First-principles data

## amorphous Ta10Te90 oxide
DFT (r2SCAN) results
remark: a learned potential made the glass
zero-frequency dielectric constant: 26.0

## amorphous aluminum hafnium oxide (Al0.79Hf0.21O1.605)
r2SCAN+rVV10 results
remark: a learned potential made the glass
mass density ρm: 4.799 g/cm³
Young's modulus (Y): 153 GPa
average cation coordination number: 4.95
average bond length: 1.887 angstrom
formation energy per atom: -3.34 eV atom⁻¹

## amorphous Te-Ge-As (44 at.% Ge and 6 at.% As, balance Te)
r2SCAN with HSE06's shift results
remark: a learned potential made the glass
n (λ = 1550 nm): 4.632

## amorphous SiON (38.8 at.% Si, 28.1 at.% O and 33 at.% N)
r2SCAN+rVV10 results
remark: a learned potential made the glass
mass density ρm: 2.890 g/cm³
Young's modulus (Y): 190 GPa
average cation coordination number: 4.01
average bond length: 1.700 angstrom
formation energy per atom: -1.84 eV atom⁻¹